## AgCNO (P2₁/m, no. 11), platinum incorporated on the silver sublattice, 1 in 8
rVV10 results
total spin moment per cell: 1 μB
largest atomic spin magnetic moment: 0.321 μB

## ordered InP₀.₄Sb₀.₆ (Cm, no. 8), neutral antimony-on-indium antisite (site 3 of 5), 40-atom cell
mBEEF results
remark: doubtful
total spin moment per cell: 0.223 μB
largest atomic spin magnetic moment: 0.040 μB

## ordered LiSn₀.₅Ge₀.₅S₂ (Cm, no. 8), gallium incorporated on the tin sublattice, 1 in 4
r²SCAN results
remark: doubtful
total spin moment per cell: 1 μB
largest atomic spin magnetic moment: 0.264 μB

## spinel MgO₄Ti₂, manganese incorporated on the titanium sublattice, 6.25% Mn
vdW-DF2 results
total spin moment per cell: 13.52 μB
largest atomic spin magnetic moment: 4.249 μB

## strontium orthostannate (Cmce, no. 64), iron incorporated on the tin sublattice, 1 in 4
BEEF-vdW results
total spin moment per cell: 4 μB
largest atomic spin magnetic moment: 3.182 μB

## PbFCl-type yttrium oxychloride, neutral chlorine vacancy, 24-atom cell
r²SCAN+rVV10 results
total spin moment per cell: 1 μB
largest atomic spin magnetic moment: 0.065 μB

## MgZrO3 (R-3), Al substituting for Mg, 1 in 8
LDA results
total spin moment per cell: 0.999 μB
largest atomic spin magnetic moment: 0.235 μB

## HfO₆RaSnSr (F4̄3m, no. 216), niobium incorporated on the hafnium sublattice, 1 in 4
PBEsol+SOC results
total spin moment per cell: 0.994 μB
largest atomic spin magnetic moment: 0.692 μB
maximum magnitude of the site-projected orbital moment: 0.332 μB